Calculated properties

Within LDA, orthorhombic Al₃ScAsS₃ (Immm) (remark: doubtful: the cell and its end members may not have kept one structure) is found to have an energy of mixing from Sc4AsS3 and Al4AsS3 in the I4/mmm structure of 101.0 meV/atom.